Simulation summary

Crystal	Symmetry	Case	Functional	Remark	E<sub>surf</sub> [J m-2]	measured
β-tin-type InSb	I-4m2	(100) surface, 14.5 Å film	PW91	-	0.33	-
zinc-blende HfC(110) surface	-	7.1 Å slab	GGA-PBEsol	-	2.14	HfC (phase not stated): mean surface energy = 2.13 J/m² (1723 K, multiphase equilibrium)
HfWN<sub>2</sub>(10-10) surface	P-3m1	7.6 Å slab	GGA-PBE	doubtful: it includes the strain energy of another functional's geometry	0.80	-
ordered Zr<sub>0.5</sub>Ti<sub>0.5</sub>Ge(11-20) surface	P-6m2	4.0 Å slab	PET-OMat-S (machine-learned potential)	-	1.60	-